First-principles data

cubic K2LiAlF6 [Fm-3m], gap: HSE06, wavelength: 150, thickness: 500 / an independent-particle absorption spectrum (r²SCAN, shifted to HSE06's gap) / calculated height of the onset of absorption above the band gap: 0.41 eV / refractive index at 150 nm: 1.51 / birefringence at 150 nm: 0.000; vs observed: K2LiAlF6 (phase not stated): refractive index = 1.39 (single crystal, at 589 nm, along c)
rhombohedral SnP7 [No. 148], gap: HSE06, wavelength: 589, thickness: 500 / an independent-particle absorption spectrum (r²SCAN, shifted to HSE06's gap) / calculated height of the onset of absorption above the band gap: 0.03 eV / spread of the onset of absorption between polarisations: 0.59 eV / absorption coefficient at 589 nm: 0.00 per μm / limiting solar efficiency of a film 500 nm thick: 15.0 % / refractive index at 589 nm: 3.15 / birefringence at 589 nm: 0.252